Calculated properties

revPBE predicts that a sheet of SnGe2Bi3Sb3Se12 (remark: doubtful: it includes the strain energy of another functional's geometry) has a ΔE_mix vs. isostructural 2D GeBiSbSe4 and 2D SnBiSbSe4 of -1.854 meV per atom.